Calculated properties

BEEF-vdW gives the (001) surface of CoPd2 [Immm] (4.0 Å film) a DOS near EF (about ±0.2 eV) of 1.375 states/eV per atom, a spin polarization ratio near the Fermi energy of -75.11 % and a largest on-site spin moment of 2.125 μB.
HSE predicts that neutral yttrium on the magnesium site (Y_Mg) in AgMg2Y [Cmcm] (pure-element reservoirs, 32-atom supercell) (remark: doubtful: it includes the strain energy of another functional's geometry) has a formation energy E_f of 0.67 eV.
vdW-DF-cx gives a mercury-for-indium substitution (Hg_In) (site 1 of 2) in CuIn3Pd12 [P4/mmm] (1 in every 6 substituted) (remark: doubtful: it includes the strain energy of another functional's geometry) a substitution energy of 0.24 eV.
optPBE-vdW gives Ti2GaC MAX phase [P63/mmc] a DOS near EF (about ±0.4 eV) of 0.402 states/eV per atom.
PET-OMat-S+D3(BJ) (machine-learned potential) gives a boron-for-mercury substitution (B_Hg) in stannite Cu2GeHgS4 (1 in every 4 substituted) a substitution energy of 0.93 eV.
r²SCAN gives a CaO2Y2(100) slab [I4/mmm] (5.8 Å thick film) an E_vac − EF of 2.47 eV.
HSE predicts that Pt substituting for Cu in Rh2CuAl [Fm-3m] (1 in 8) has a DOS near EF (about ±0.4 eV) of 0.551 states/eV per atom.
HSE gives AlTa2 [I4/mcm] a DOS near EF (about ±0.2 eV) of 0.457 states/eV per atom.
r²SCAN predicts that a NbTa6(100) slab [C2/m] (15.4 Å thick film) has a surface energy γ of 2.74 J/m2.
HSEsol gives a film with its surfaces parallel to the (001) planes of Co2Ni (thickness ≈ 10 Å, indexed as {100} in the underlying cubic cell, Ru substituted for the outermost Co) (remark: doubtful) a DOS near EF (about ±0.2 eV) of 0.234 states/eV per atom and a spin polarization ratio near the Fermi energy of -31.24 %.
r²SCAN gives a manganese-for-scandium substitution (Mn_Sc) in scandium monotelluride [P6_3/mmc] (1 in every 16 substituted) a unit-cell edge length a of 4.129 Å, a unit-cell edge length c of 13.75 Å, an average distance from the dopant site to its 6 nearest neighbors of 2.913 Å and a relative variation of the volume per atom of -0.100 %.
GW (G0W0 from r2SCAN) gives neutral aluminum on the indium site (Al_In) in Al3As2InP2 [P3m1] (72-atom simulation cell) a calculated max. energy gap near EF of 2.220 eV and a calculated occupied-unoccupied gap of 2.220 eV.
GGA-PBEsol predicts that a silver-for-indium substitution (Ag_In) in AlInZnZr [Pmmm] (1 in every 8 substituted) has a DOS near EF (about ±0.4 eV) of 0.286 states/eV per atom.
HSEsol predicts that a silver-for-gold substitution (Ag_Au) in AuCuPd6Sn4 [P-3m1] (1 in every 4 substituted) has a DOS near EF (about ±0.4 eV) of 0.258 states/eV per atom.
WC gives a Ba3Ga2Ge2(010) slab [Immm] (5.0 Å thick film) (remark: doubtful: it includes the strain energy of another functional's geometry) a surface energy γ of 0.86 J/m2.
GGA-PBEsol gives B2CoGd [Cc] a net magnetic moment μ of 1.75 μ_B/atom.